{"formula": "bare amorphous Al2O3", "case": "surface Al atom (bonded to 3 O, and to F of the adsorbate; 0.2 Å below the adsorbate-free surface's top heavy atom) beside reacted WF6 (split into F5W (on Al and O) and F (on Al)), coverage 0.90 per nm²", "xc": "r2SCAN+rVV10", "remark": "one small patch, and a learned potential made the glass; other products may be lower", "shortest Al–O bond length [Å]": 1.66, "largest bonded Al–O distance [Å]": 1.77, "length of the Al-F bond to the adsorbed species [Å]": 1.78}